reactant complex (RC) for the insertion reaction CuI + SiCl2 → Cu(SiCl2I) in the gas phase, singlet by PW6B95-D3(BJ)//ωB97X-D3(BJ) (remark: not checked against measurements) → relative enthalpy ΔH at 298 K (isolated reactants taken as zero) -131.1 kJ mol⁻¹
low-density a-InGaZnO4 model with ρ = 5.53 g·cm⁻³, Zn atom (neighbours O at 1.89, 2.00 and 2.00 Å; H at 1.66 Å; nearest metal Zn at 2.79 Å; 1.66 Å from the defect) at two interstitial H from a split H2 (charge 0; as one H on metal and a hydroxyl; the metals nearest to either H are Zn at 1.7 Å, Zn at 1.7 Å, Zn at 2.3 Å, Ga at 2.4 Å and Ga at 2.6 Å) by LAK on r2SCAN geometries (remark: such values missed their lab check; a learned potential made the glass) → electric quadrupole interaction constant C_Q(⁶⁷Zn) -13.0 MHz, asymmetry parameter η of the electric field gradient tensor 0.42
amorphous Ga-Zn mixed oxide with a molar Ga-to-Zn ratio of 1:5, O atom (neighbours Ga at 1.82 Å (which has 4 O), Zn at 1.94 Å (4 O), Zn at 1.96 Å (4 O)), defect-free, quenched sample 7, 1 eV broadening, energy scale calibrated to ZnO's measured peak by LAK with a full core hole on r2SCAN geometries (remark: not checked against measurements; a learned potential made the glass) → σ_peak (O K-edge absorption, 1st of 3 peaks) 0.88 Mb, O K-edge absorption cross section at the 2nd of 3 peaks 0.99 Mb, O K-edge absorption cross section at the 3rd of 3 peaks 0.37 Mb
N migration (inward) at tetragonal WSi2(112) (Si termination), the most weakly bound atom of an adsorbed layer of 9.7 N atoms/nm² (8 per cell), with the others left on the surface, from its most stable site up to 2.15 Å deep to that 2.15 to 4.3 Å deep by BEEF-vdW on rescaled rev-vdW-DF2 geometries (remark: not checked against measurements; the layer reconstructs the surface, and other reconstructions may be lower) → E_a (overall, without ZPE) 3.14 eV
P21/c ZrO2 with 3.12% of the cations replaced by Si and 3.12% by Ce, stress-free, one quasi-random Zr30SiCeO64 cell by DFT-LDA (remark: not checked against measurements) → mean optical dielectric constant 5.28
Al2SiO5 layer on the (0001) surface of GaN, N atom (bonded to 1 Si at 1.71 Å and 3 Ga at 2.00 to 2.13 Å; bonded to the added Si; 1.5 Å into the GaN from the interface at the Ga face (0001) of GaN) at a Ga dangling bond (backed by three N) with Si in place of the Ga (charge +2; 1.4 Å into the GaN from the interface at the Ga face (0001) of GaN) in a stack by r2SCAN ΔSCF on HSE06 geometries (remark: atoms' shifts narrowly missed their lab check; one small model of the interface) → N 1s BE shift vs. the same atom without the defect 1.89 eV
inward-diffusion transition state of N at the stepped Ru(10-15) surface, 1.0 N atoms/nm², between its most stable site up to 2.15 Å deep and that 2.15 to 4.3 Å deep by rev-vdW-DF2 → z(N) − z(top atoms of clean surface) -4.57 angstrom, shortest N–Ru distance 1.84 angstrom, net charge on nitrogen (Bader partitioning) -0.93 e
aqueous-phase attack of the OH⁻ ion that cleaves the Si–N bond of Si(NH2)2(OH)-NHSiH3 (a cluster representing silicon nitride), 2 further explicit waters, etchant at 1 mol/L, associative path by r2SCAN-D4/SMD//B3LYP-D4 (remark: this method missed its lab check; the change with temperature is unreliable; ωB97M-V's Si-N barriers are far below those from measured etch rates) → log10 of the Eyring rate constant per bond (s⁻¹) at 80 °C and 1 M etchant 3.6
Ir in Fm-3m, cleavage through a sheet of Ru on Ir sites in the (111) plane, 3.91 Ru per nm² or 1 per 4 primitive cells of the plane, neutral cell, cut between atomic planes 2.22 Å apart by r2SCAN+rVV10 on r2SCAN geometries (remark: not checked against measurements; may be of another magnetic state) → relaxed cleavage energy (sum over both faces) 6.04 J/m^2
tetragonal ruthenium oxide RuO2 in #136, F trapped at a vacancy of O by RPBE on rescaled r2SCAN geometries (remark: not checked against measurements; run without spin, though r2SCAN would give the crystal moments) → base-10 logarithm of the number of vacancies per host atom needed to bind half of the fluorine atoms at 100 °C -81.0, base-10 logarithm of the number of vacancies per host atom needed to bind half of the fluorine atoms at 400 °C -44.6, base-10 logarithm of the number of vacancies per host atom needed to bind half of the fluorine atoms at 800 °C -27.8
β-Si3N4(0001) covered with NH2 (6.0 nm⁻²) and NH (6.0 nm⁻²), gain peak (mostly the bend of NH bonded to two Si) in the infrared difference spectrum (after less before, reacting groups only, field normal to the surface, 20 cm-1 line width) of the step N-H* + Si(nPr)(OMe)3 → N-Si(nPr)(OMe)2* + MeOH, 1.5 nm² cell by r2SCAN+rVV10 (remark: such values missed their lab check in r2SCAN+rVV10; the product may have lower forms) → harmonic wavenumber 1231 cm-1
aqueous oxidation of the Ge-Ge bond of Ge(OGeH3)(GeH3)2-GeH3 (a cluster model of germanium under its native oxide) by H2O2, 3 further explicit waters, etchant at 1 mol/L, an alternative to the lowest path found, multistep oxidation by PBE0-D3(BJ)/SMD//B3LYP-D4 (remark: this method missed its lab check; ωB97M-V's barriers for Ge and SiGe are far above those from measured etch rates) → free energy of activation ΔG_act (25 °C, max. rise from reactants or any prior minimum) 142.9 kJ mol⁻¹
the aqueous cleavage of the Ta-O bond of TaO(OH)2-OTaO(OH)2 (a cluster model of Ta2O5) by OH⁻, 1 further explicit water, etchant at 1 mol/L, hydrolysis by r2SCAN-D4/SMD//B3LYP-D4 (remark: this method missed its lab check; the metal has fewer neighbors than in many solids, so may react far more easily than its film; the metal may hold too few waters; with so few waters the barrier may be far off; ωB97M-V's barriers on metals are below measured ones; forms with a further bridge, which can be much lower, were left out) → free energy of activation ΔG_act (25 °C, max. rise from reactants or any prior minimum) 43.1 kJ mol⁻¹, log10 of the Eyring rate constant per bond (s⁻¹) at 25 °C and 1 M etchant 5.2
HfCl4(g) + 4 SiH2Cl2(g) → HfSi2(s) + 2 SiCl2(g) + 8 HCl(g) by optB88-vdW//rev-vdW-DF2 (remark: this method missed its lab check, putting depositions too far uphill) → electronic contribution to the reaction energy 10.11 eV, ΔG_rxn (200 °C, each gas at 1 bar) 6.82 eV, ΔG_rxn (300 °C, each gas at 1 bar) 6.19 eV, ΔG_rxn (400 °C, each gas at 1 bar) 5.55 eV
GaN (10-10) slab, F-capped at every top Ga and H-capped at every top N, with 6.1 HF/nm² adsorbed, 0.99 nm² cell by RPBE//r2SCAN+rVV10 (remark: a rebuilt layer, which a real surface needn't reach) → shift of the vacuum level from the unmodified surface, relative to the potential deep in the slab 0.73 eV
dimerized Ge(100)-(2×1) with one terminal Ge-H bond per dimer atom, etch step (*Ge)2(*GeH)Ge• + COF2(g) → (*Ge)2(*GeH)GeF + COF(g) (the dangling bond taking F from COF2), 1.28 nm² cell by r2SCAN+rVV10 (remark: its k-points omit Γ, so the gap may be too wide) → slab valence band maximum (VBM) including surface states, relative to vacuum, before reaction -4.94 eV, slab conduction band minimum (CBM) including surface states, relative to vacuum, before reaction -4.20 eV, E_HOMO − E_vac of the slab (after the step, any gaseous product desorbed) -5.22 eV
amorphous In-Ga-Zn-O (In:Ga:Zn = 3:1:2), O atom (bonded to 2 In and 1 Ga; 2.51 Å from the defect) at an O vacancy holding two H (charge 0; as two H on metals; the missing O was bonded to 4 In; nearest metals In at 2.1 Å, In at 2.2 Å, In at 2.5 Å, In at 2.5 Å and Ga at 3.6 Å) by LAK on r2SCAN geometries (remark: such values missed their lab check; a learned potential made the glass) → ¹⁷O NMR quadrupolar coupling parameter C_Q 4.73 MHz
monoclinic HfO2 in #14, substitutional silicon on the hafnium site paired with a nitrogen interstitial, charge +2, spin 1/2, about C1 symmetry, nucleus: Hf with 7 O at 2.01 to 2.31 Å, 3.18 Å from the atom with the most spin by r2SCAN on HSE06 geometries → spin-up minus spin-down electron count in the atom's Voronoi cell 0.013 electrons
rock-salt PbSe, substitutional nitrogen on the selenium site by r2SCAN+rVV10 with HSE06 band edges (remark: this method missed its lab check) → max. stable charge state q 0.00 e, minimum stable charge state -1 e
cubic zirconium nitride ZrN in #225, in compression along [110], other stresses relaxed by r2SCAN meta-GGA → lowest normal-mode frequency of a small supercell at 14% compression strain (center-of-mass translations omitted, negative for an unstable mode) 4.04 THz, lowest normal-mode frequency of a small supercell at 20% compression strain (center-of-mass translations omitted, negative for an unstable mode) 4.14 THz
cubic magnesium oxide MgO in #225, substitutional lithium on the magnesium site paired with substitutional titanium on the magnesium site, charge 0, spin 1/2, about Cs symmetry, nucleus: Ti with 6 O at 1.97 to 2.13 Å, part of the defect and with the most spin by DD-PBE0 on HSE06 geometries (remark: transition-metal guests' couplings missed their lab check; much of the isotropic part may be the PAW potential's error; the orbital term is left out, and may be large) → isotropic HFCC of titanium-47 45.2 MHz
dissociation of adsorbed Si3H8 into adsorbed SiH3SiH2SiH2 and H on CH2CHCH2-precovered Co/Si-terminated CoSi(100) (3.4 CH2CHCH2/nm²), 1.17 nm² cell by harmonic transition-state theory on r2SCAN+rVV10//rev-vdW-DF2 (remark: the same calculation in rev-vdW-DF2 missed its lab check on clean surfaces' barriers; the layer rearranges into a higher form than its reference, and a lower one may exist; it may split as it lands; the slab's lower magnetic state isn't used) → log₁₀ of the forward rate constant k_f (s⁻¹) at 200 °C 12.8, log₁₀ of the forward rate constant k_f (s⁻¹) at 300 °C 12.6, log₁₀ of the forward rate constant k_f (s⁻¹) at 400 °C 12.5
hafnon (HfSiO4), substitutional boron on the silicon site, net spin 1 μB at charge 0 and 0 μB at charge -1 by DD-r2SCAN → configuration-coordinate difference ΔQ between the q = 0 and q = -1 equilibrium geometries 4.01 amu^½ Å, max. atomic displacement, 0/-1 0.45 angstrom
hydroxylated α-Al2O3(0001), with 15.3 bridging OH per nm², reaction O-WF5* + H2O → O-WF4(OH)* + HF (co-reactant's ligand exchange; following O-H* + WF6 → O-WF5* + HF; the grafted W is bonded to one O of the surface), 1.37 nm² cell by transition-state theory on HSE06-D3(BJ)//r2SCAN+rVV10 (remark: r2SCAN+rVV10 missed its lab check on barriers) → base-10 log of the elementary-step rate constant, in s⁻¹, from the adsorbed initial state at 300 °C 2.0, base-10 log of the elementary-step rate constant, in s⁻¹, from the adsorbed initial state at 400 °C 3.3
cubic Al in #225, Co-N pair (Co on Al's site and interstitial N), 108-site supercell by RPBE on rescaled r2SCAN geometries (remark: not checked against measurements; may not be converged with the k-mesh) → E_b of the most stable configuration found (E_b > 0 for attraction) 0.008 eV
amorphous In-Ga oxide (In:Ga = 3:1), O atom (bonded to 4 In; 3.95 Å from the defect) at an O vacancy holding two H (charge +2; as one H on metal and a hydroxyl; the missing O was bonded to 2 In and 2 Ga; nearest metals Ga at 1.8 Å, In at 2.4 Å, Ga at 2.4 Å, In at 2.4 Å and Ga at 3.4 Å) by LAK on r2SCAN geometries (remark: such values missed their lab check; a learned potential made the glass) → ¹⁷O NMR quadrupolar coupling parameter C_Q -2.17 MHz
encounter complex in the gas-phase protolytic reaction of GaF3 with PH3 yielding Ga(PH2)F2 and HF, singlet by PW6B95-D3(BJ)//ωB97X-D3(BJ) (remark: not checked against measurements) → relative enthalpy ΔH at 298 K (isolated reactants taken as zero) -85.1 kJ mol⁻¹
InAl3P4 in P-43m, Au on Al's site, an ordered alloy by r2SCAN meta-GGA (remark: this charge state isn't settled) → Bader charge of the Au atom in charge state 0 -0.12 e
gas-phase ion-pair formation e⁻ + PdCp(allyl) → Pd(allyl)⁺ + Cp⁻ + e⁻ by CCSD(T)//ωB97X-D3(BJ) (remark: not checked against measurements) → thermochemical threshold E_th(0 K) 7.95 eV
the reaction MoI4* → MoI3* + I* on Mo(110) precovered with 10.7 H per nm², 1.12 nm² cell by RPBE//rev-vdW-DF2 (remark: the barrier may be too high, as the path starts above the reactants' lowest state; any barrier to entering the layer is left out) → transition-state level on the energy profile, with the gas-phase reactant as zero -2.54 eV
CH3NCH2 adsorbed on the Al-terminated Ni2Al3(10-11) surface by detailed balance with unit sticking on r2SCAN+rVV10//rev-vdW-DF2 (remark: the same calculation in rev-vdW-DF2 missed its lab check on binding energies) → base-10 logarithm of the desorption rate constant in s⁻¹ at 200 °C -9.8, base-10 logarithm of the desorption rate constant in s⁻¹ at 300 °C -5.0, base-10 logarithm of the desorption rate constant in s⁻¹ at 400 °C -1.6
4H-SiC in P63mc, F on C's site next to Sc on Si's site, 4H polytype, charge +1, spin 1/2, on the hexagonal site of C and the quasi-cubic site of Si, about Cs symmetry, nucleus: C with 4 Si at 1.86 to 1.90 Å, 1.86 Å from the atom with the most spin, mean of 2 alike by HSE06 hybrid DFT → smallest-magnitude principal value of the ¹³C hyperfine tensor 2.47 MHz, intermediate-magnitude principal value of the ¹³C hyperfine tensor 2.57 MHz, largest-magnitude principal value of the ¹³C hyperfine tensor 13.9 MHz, core polarisation term of the ¹³C isotropic HFCC -2.97 MHz